Compound & Space group & Method & Shear modulus [GPa] & Young's modulus [GPa] & observed \\
\hline
Li2CuO3 (lithium copper oxide) & C2/m & r2SCAN & 70 & 175 & - \\
karrooite (MgTi2O5) & Cmcm & r2SCAN & 79 & 207 & Young's modulus 250 GPa (298 K) \\
MgCd2As2 & I41/acd & r2SCAN+rVV10 & 23 & 60 & - \\
In4Ge4Si4AsP3 & P21 & r2SCAN+rVV10 & 45 & 112 & - \\
Sr2AlVO6 (strontium aluminum vanadium oxide) & Fm-3m & r2SCAN & 125 & 307 & - \\
Hg2SiSe4 & I-4 & r2SCAN+rVV10 & 19 & 49 & - \\
Y7ScO12 & C2/c & r2SCAN & 67 & 176 & - \\
Tl3PbZrTe4I & C2/c & r2SCAN+rVV10 & 15 & 37 & - \\